First-principles data

Crystal; Space group; Case; expt.; Theory; Remark; Result
TiCuCoAl; F-43m, #216; using the TiIrCoAl cell parameters; -; HSE06; -; calculated bandgap energy 0.00 eV
SiC; Cmmm, #65; 4 GPa; SiC (6H, P63mc) at ambient pressure: band gap = 2.86 eV (300 K); GFN1-xTB (tight binding); -; calculated bandgap energy 0.00 eV
LaCu2GaGe; I4mm, #107; -; -; LDA; -; density of states within about 0.2 eV of the Fermi energy 0.372 states/eV per atom
SnGeSeTe; R3m, #160; +1.5% isotropic strain within the (0001) plane; -; BEEF-vdW; -; "energy relative to the unstrained structure 2.597 meV atom⁻¹; mean in-plane normal stress in the tension-positive convention 0.946 GPa"
TaPt2SSe5; P3m1, #156; +1.6% isotropic strain within the (0001) plane; -; r2SCAN+D3(BJ); -; "density of states within about 0.2 eV of the Fermi energy 0.266 states/eV per atom; energy relative to the unstrained structure 5.884 meV atom⁻¹; mean in-plane normal stress in the tension-positive convention 2.687 GPa"
ordered Ba0.5Ca1.5Zn; P4mm, #99; -; -; HSE06; doubtful; density of states within about 0.2 eV of the Fermi energy 0.831 states/eV per atom
Mo2CSi; Imm2, #44; -; -; PET-MAD-S 1.6 (machine-learned potential); -; bulk modulus K 282 GPa
Ga3AlAs2Sb2; Pmm2, #25; -; -; MACE-MPA-0 (machine-learned potential); -; "Voigt–Reuss–Hill shear modulus 27.87 GPa; isotropic Young's modulus in the Voigt–Reuss–Hill (VRH) scheme 71.21 GPa; polycrystalline Poisson's ratio ν (Hill average) 0.278; empirical Vickers hardness estimate 4.208 GPa; longitudinal wave velocity of the polycrystalline aggregate 4.294 km s⁻¹; transverse elastic wave velocity in the polycrystal 2.382 km s⁻¹"